formula & space group & theory & result \\
\hline
Bi$_{7}$ScV$_{24}$O$_{72}$ & C2, #5 & HSE06 & calculated E$_{g}$^SOC 3.69 eV \\
Mg$_{16}$Nb$_{31}$SbO$_{96}$ & P1, #1 & HSE06 & calculated E$_{g}$^SOC 4.69 eV \\
InAl$_{15}$C$_{8}$S$_{8}$ & C2, #5 & r2SCANh & calculated E$_{g}$^SOC 2.59 eV; density ρ 2.93 g/cm³; decomposition energy ΔE$_{d}$ (compound minus competing phases) 37 meV/atom \\
BiZn$_{24}$V$_{15}$O$_{64}$ & Cm, #8 & HSE06 & calculated E$_{g}$^SOC 2.96 eV \\